DFT results

Crystal	Symmetry	Theory	Formation energy per atom [eV/atom]	measured
Sn3GeTe4	Pm	r2SCAN+rVV10	-0.21	-
MgZn3Se4	#121	HSE	-1.00	-
MgGeO3 (magnesium metagermanate)	#11	r²SCAN	-2.13	MgGeO3 (phase not stated): formation enthalpy = -1208.3 kJ/mol (298 K)
BaScF	#15	r²SCAN	-2.04	-